Simulation summary

r²SCAN run on Bi₈Ni₄Pb₄Tl (space group Pm), (001) surface plane finished: adsorption energy E_ads of H at the r2SCAN level = 0.66 eV
r²SCAN run on MnRu3 (space group P63/mmc), (10-13) surface finished: surface energy per unit area = 2.73 J/m²